Simulation summary

Calculations on Al diffusion along the Σ3 (111)[1-10] symmetric tilt grain boundary in fcc Ir with RPBE (remark: the same calculation in r2SCAN missed its lab check) yield a relative stability of substitutional Al (energy above the lowest-energy Al state there) of 0.00 eV and an energy difference between the substitutional Al–vacancy pair on Ir sites and the most stable state of Al there of 1.17 eV.